DFT results

When tetragonal intermetallic MnAgZnIn (P4mm) is calculated with PBEsol (remark: doubtful: it relaxed to a cell whose proportions differ from the given one's by over 8%), the density of states within about 0.2 eV of the Fermi level is 0.513 states/eV per atom, the mean Fermi velocity is 4.034 10⁵ m/s, the spin polarisation near the Fermi level is -13.55 %, the shear modulus (Hill average) is 33.83 GPa, the Young's modulus (Hill average) is 89.90 GPa and the elastic constant C11 is 117.5 GPa.
We ran r2SCAN on TaNbSi2C4 (P3m1) (-4.5% biaxial strain in the (10-10) plane) and found that its lattice constant c is 10.57 Å, its density is 6.803 g/cm³, its mean distance to the nearest neighbour is 1.902 Å, its shortest distance from Si to its first shell of neighbours is 1.853 Å, its longest distance from Si to its first shell of neighbours is 1.949 Å and its strain normal to the (10-10) plane is 2.895 %.
We ran HSE06 on orthorhombic intermetallic NiAu₂CuSn₂ (Immm) (+0.75% uniaxial strain along [001]) and found that its volume is 18 Å³/atom.
When orthorhombic Cu₂HgGeS₂Te₂ (Fmm2) (-0.8% biaxial strain in the (010) plane) is calculated with r2SCAN, the lattice constant a is 8.219 Å, the lattice constant b is 8.376 Å, the lattice constant c is 11.11 Å, the density is 6.248 g/cm³, the mean distance to the nearest neighbour is 2.414 Å and the shortest distance from Cu to its first shell of neighbours is 2.323 Å.
We ran r²SCAN+D3(BJ)-ATM on monoclinic NaLiCdI₄ (sodium lithium cadmium iodide) (P2/m) and found that its calculated band gap is 2.7 eV.
We ran SCAN on cubic Li₂PtSb (lithium platinum antimonide) (F-43m) and found that its density of states within about 0.2 eV of the Fermi level is 0.281 states/eV per atom and its mean Fermi velocity is 8.781 10⁵ m/s.
When monoclinic Na₂AuCoO₄ (sodium gold cobalt oxide) (Cm) (+1.5% biaxial strain in the (100) plane) is calculated with r²SCAN+rVV10, the volume is 14 Å³/atom.
When Zn5S3SeTe (R3m) is calculated with r2SCAN, the lattice constant a is 3.954 Å, the lattice constant c is 48.55 Å, the density is 4.773 g/cm³ and the mean distance to the nearest neighbour is 2.382 Å.
When RbInO2 (R3m) is calculated with PBEsol, the shear modulus (Hill average) is 41.67 GPa, the Young's modulus (Hill average) is 108.7 GPa, the elastic constant C11 is 176.2 GPa, the elastic constant C12 is 71.49 GPa and the elastic constant C13 is 37.89 GPa.
We ran HSE06 on tetragonal NaCuS (sodium copper sulfide) (P4/nmm) and found that its calculated band gap is 1.6 eV.
When tetragonal MgHgSe₂ (magnesium mercury selenide) (I-42d) (+1% uniaxial strain along [001]) is calculated with TM, the energy relative to the unstrained cell is 0.180 meV/atom and the uniaxial stress, positive in tension is 0.218 GPa.
When monoclinic CdZn₃S₂Te₂ (Pm) is calculated with PBEsol, the bulk modulus is 57 GPa.
We ran HSE06 on orthorhombic intermetallic WCr₂ (Fmmm) and found that its calculated band gap is 0.0 eV.
We ran HSE06 on tetragonal BeHg₃S₄ (beryllium mercury sulfide) (I-42m) (+1% biaxial strain in the (001) plane, other dimensions held) and found that its calculated band gap is 1.3 eV.
We ran PBEsol on Mg2PbSiPAs3 (P1) and found that its transverse speed of sound in a polycrystal is 2.276 km/s and its elastic Debye temperature is 258.2 K.
We ran r2SCAN on rhombohedral intermetallic La₂PtAu (R3m) and found that its density of states within about 0.2 eV of the Fermi level is 0.594 states/eV per atom, its mean Fermi velocity is 3.619 10⁵ m/s, its Drude plasma energy (mean over directions) is 3.070 eV, its Drude plasma energy (in the basal plane) is 3.182 eV, its Drude plasma energy (along c) is 2.832 eV and its resistivity times mean free path, ρλ (mean over directions) is 24.75 10⁻¹⁶ Ω m².